First-principles data

GGA-PBEsol run on PbSbS2Br in #12, +1% uniaxial strain along [100] finished: min. optical phonon freq. at Γ (imag. as negative) = 19.29 cm-1, average electronic part of the relative permittivity = 10.47, n_avg (long-wavelength limit, mean over directions) = 3.236